compound, symmetry, method, calculated band gap [eV]
LiTlSnSe2, C2/m, HSE06 hybrid DFT, 0.90